Computed values

Compound & Method & Remark & 0 K thermochemical limit for the reaction [eV] \\
\hline
dissociative attachment of a free electron to SiFI (gas phase, products SiF⁻ and I) & B2GP-PLYP-D3(BJ)//ωB97X-D3(BJ) & not checked against measurements & 2.29 \\
gas-phase dissociative ionization e⁻ + GaCl(OEt) → Ga(OEt) + Cl⁺ + 2 e⁻ & B2GP-PLYP-D3(BJ)//ωB97X-D3(BJ) & not checked against measurements & 15.03 \\
ionizing collision of an electron with a free TaS molecule yielding Ta + S⁺ + 2e & CCSD(T)//ωB97X-D3(BJ) & not checked against measurements; some of this molecule's thresholds have a large triples correction; includes a large, rough spin-orbit shift; a ground state's spin is unsure; an atom's spin-orbit lowering may be too small & 15.73 \\
gas-phase dissociative ionization e⁻ + Ti(NH2)(NMe2) → Ti(NH2) + NMe2⁺ + 2 e⁻ & CCSD(T)//ωB97X-D3(BJ) & not checked against measurements; a structure keeps a stray imaginary mode; a ground state's spin is unsure; the ion is taken intact, though it has a lower isomer & 12.75 \\